DFT results

Pt(111)/amorphous Al2O3/Pt(111) stack, mean line of the regular O atoms 3 to 5.5 Å from the metal in the amorphous Al2O3 in a stack | PBEsol ΔSCF on r2SCAN geometries (remark: one small model of the interface; the oxide's binding energies are probably too high) | O 1s CEBE (zero at E_F, scale calibrated to one measured line): 530.66 eV
amorphous In-Ga oxide (In:Ga = 1:2), H atom (neighbours Ga at 1.56 Å (which has 3 O), Ga at 2.06 Å (4 O); nearest O at 2.38 and 2.54 Å) at an O vacancy with one H 3.7 Å away (charge 0; as H on metal; the missing O was bonded to 3 Ga; the metals nearest to the vacant site are Ga at 1.8 Å, Ga at 1.9 Å, In at 2.7 Å, Ga at 2.9 Å and Ga at 3.8 Å) | LAK on r2SCAN geometries (remark: a learned potential made the glass; this form is never the stable one in HSE06) | s-channel spin population in the atom's projector augmented-wave sphere: 0.002 electrons
AlN, Be(Al)-B(Al) associate, charge 0, spin 1/2, about C1 symmetry, nucleus: N with 1 B at 1.67 Å and 3 Al at 1.93 to 1.94 Å, 2.5 Å from the atom with the most spin | PBEsol on HSE06 geometries | a_iso(¹⁴N): 13.0 MHz | axial part b of the ¹⁴N hyperfine interaction (A∥ = a_iso + 2b): 5.68 MHz | C_Q(¹⁴N): 1.60 MHz | net spin within the atom's Voronoi cell: 0.108 electrons
ordinary Al-O bond near the interface of Al2O3 with 4H-SiC(0001), 1.3 Å into the amorphous Al2O3 from interface 1, the Si face, (0001), of 4H-SiC against Al2O3, total charge 0, reaction: Al-O + H2 → Al-H + H-O | DFT-r2SCAN (remark: one path at one site in one model; the bonds that change differ from those named; not checked against measurements) | relative energy of the initial state (zero: separated neutral site and H2 gas molecule): 0.59 eV | ΔE_TS vs. neutral site + H2(g): 1.82 eV | final-state energy, E_FS, with the bare neutral site and H2 in the gas phase as the energy zero: 1.47 eV
Si3Ge (P-4m2) with As on 1.04% of the Si sites (3.8×10²⁰ cm⁻³), ordered alloy, periodic array of neutral dopants, site beside 2 Si and 2 Ge, at the undoped r2SCAN lattice, site symmetry mm2, no spin-orbit coupling | LAK on r2SCAN geometries (remark: not checked against measurements; another form is close in energy, and other methods may prefer it) | dopant-induced VB edge shift (host-core reference): -0.025 eV | unfolded spectral weight of the valence band maximum: 99 % | proportion of the VBM wavefunction residing on As: 0.6 % | CBM shift upon doping, with host-core alignment: -0.030 eV | Bloch character retained by the conduction band edge: 99 % | CBM weight on As: 1.3 %
S substituting for Si at the coincidence interface of B20 CoSi(001) with bcc Ta(110), one solute per 1.15 nm² of interface, lattice-matched at 6:15 surface cells with a 1° twist, mismatch strain of 2.7% and -3.2% taken up by Ta | DFT-r2SCAN (remark: this method missed its lab check; an idealized interface, with no sites tried inside the Ta; r2SCAN probably overstates its magnetism; the host has moments that may be an artifact; the interface was relaxed in a higher electronic state; the conductor would break within itself first) | Rice-Wang change in work of separation per solute atom, solute on the Ta fracture surface (negative if embrittling): -2.03 eV | areal change in interface separation energy caused by the solute, solute left on the Ta surface: -0.28 J/m2
Rh in place of one Ni atom 1.4 Å below the Al-terminated NiAl(100) surface | r2SCAN+rVV10 on rescaled rev-vdW-DF2 geometries (remark: the same calculation in rev-vdW-DF2 missed its lab check on pure metals; the clean slab may be magnetic) | substitution energy of Rh for Ni relative to solid Rh and ferromagnetic bulk Ni: -0.81 eV
additional platinum atom in the amorphous Ta40W35Si25 matrix, starting positions at the largest voids, after relaxation, mean over sites | PBEsol on r2SCAN geometries (remark: not checked against measurements; a learned potential made the glass; the glass settled further at some sites) | solution energy referenced to bulk Pt: -0.37 eV